{"compound": "Pb5STe2Se2", "space_group": "Imm2", "system": "+1% uniaxial strain along [010]", "method": "HSE06 hybrid DFT", "a [angstrom]": 4.420, "unit-cell parameter b [angstrom]": 6.361, "c lattice constant [angstrom]": 22.15, "D_calc [g/cm3]": 7.899, "average nearest-neighbor distance ⟨dNN⟩ [angstrom]": 3.075, "minimum first-shell distance around Pb [angstrom]": 2.990}
{"compound": "PdNb2Se6", "space_group": "C2/m, no. 12", "system": "-0.5% equibiaxial strain in (100)", "method": "r2SCAN+D3(BJ)", "a [angstrom]": 12.53, "unit-cell parameter b [angstrom]": 3.364, "c lattice constant [angstrom]": 10.39, "D_calc [g/cm3]": 6.460, "average nearest-neighbor distance ⟨dNN⟩ [angstrom]": 2.524, "minimum first-shell distance around Se [angstrom]": 2.449}
{"compound": "Ba6Ni5O15", "space_group": "R32", "method": "r2SCAN meta-GGA", "a [angstrom]": 9.930, "c lattice constant [angstrom]": 12.73, "D_calc [g/cm3]": 6.218, "average nearest-neighbor distance ⟨dNN⟩ [angstrom]": 2.037, "measured": "a = 9.889, c = 12.867 Å"}
{"compound": "Y3PtZn2", "space_group": "P-3m1", "method": "r2SCAN meta-GGA", "a [angstrom]": 4.977, "c lattice constant [angstrom]": 6.140, "D_calc [g/cm3]": 7.471, "average nearest-neighbor distance ⟨dNN⟩ [angstrom]": 3.011}